Computed values

quadruple perovskite YFe4Cu3O12 in Im-3, cubic / r2SCAN (remark: doubtful) / density of states within about 0.4 eV of the Fermi energy: 0.223 states/eV per atom / spin polarization around the Fermi energy: 33.14 % / largest local magnetic moment (spin contribution): 3.463 μ_B
Ti2Mo3Si3 in C2/c, Mn substituting for Ti, 1 in 8 / r2SCAN / density of states within about 0.4 eV of the Fermi energy: 0.581 states/eV per atom / spin polarization around the Fermi energy: 1.07 % / net magnetic moment of the simulation cell (spin only): 2.471 μ_B / largest local magnetic moment (spin contribution): 3.285 μ_B